Simulation summary

| compound | space group | functional | result |
|---|---|---|---|
| Y2RhGe | P21/m, #11 | r²SCAN | single-crystal elastic constant C11 131 GPa; single-crystal elastic constant C12 77.9 GPa; single-crystal elastic constant C13 58.3 GPa; single-crystal elastic constant C22 121 GPa; single-crystal elastic constant C23 85.8 GPa; single-crystal elastic constant C33 114 GPa |
| LiCa2Mn2Si5O14(OH) | P-1 | r2SCAN+U | single-crystal elastic constant C44 69.9 GPa; single-crystal elastic constant C55 42.2 GPa; single-crystal elastic constant C66 37.3 GPa; single-crystal elastic constant C14 0.8 GPa; single-crystal elastic constant C15 9.2 GPa; single-crystal elastic constant C16 6.2 GPa |
| Sr3Mg2Au4 | C2/m, #12 | r²SCAN | single-crystal elastic constant C11 53.2 GPa; single-crystal elastic constant C12 48.8 GPa; single-crystal elastic constant C13 32.1 GPa; single-crystal elastic constant C22 74.3 GPa; single-crystal elastic constant C23 37.5 GPa; single-crystal elastic constant C33 73.2 GPa |
| uklonskovite (NaMg(SO4)F·2H2O) | - | r²SCAN | single-crystal elastic constant C44 24.0 GPa; single-crystal elastic constant C55 23.6 GPa; single-crystal elastic constant C66 29.5 GPa; single-crystal elastic constant C15 -11.7 GPa; single-crystal elastic constant C25 -9.2 GPa; single-crystal elastic constant C35 -10.0 GPa |
| TlC6OF5 | P-1, #2 | r2SCAN+rVV10 | single-crystal elastic constant C11 24.8 GPa; single-crystal elastic constant C12 14.7 GPa; single-crystal elastic constant C13 14.1 GPa; single-crystal elastic constant C22 33.3 GPa; single-crystal elastic constant C23 12.5 GPa; single-crystal elastic constant C33 28.6 GPa |
| ordered Cr2Ga0.5Al0.5C | P-6m2, #187 | r²SCAN | single-crystal elastic constant C11 331 GPa; single-crystal elastic constant C12 67.7 GPa; single-crystal elastic constant C13 89.9 GPa; single-crystal elastic constant C33 336 GPa; single-crystal elastic constant C44 127 GPa |
| Bi2SnSe4 | Cmcm, #63 | r2SCAN+rVV10 | single-crystal elastic constant C11 91.0 GPa; single-crystal elastic constant C12 31.0 GPa; single-crystal elastic constant C13 24.3 GPa; single-crystal elastic constant C22 60.6 GPa; single-crystal elastic constant C23 32.3 GPa; single-crystal elastic constant C33 66.8 GPa |
| SrBiCuS3 | P21/m | r²SCAN | single-crystal elastic constant C44 20.8 GPa; single-crystal elastic constant C55 23.5 GPa; single-crystal elastic constant C66 42.2 GPa; single-crystal elastic constant C15 -2.9 GPa; single-crystal elastic constant C25 -1.9 GPa; single-crystal elastic constant C35 0.2 GPa |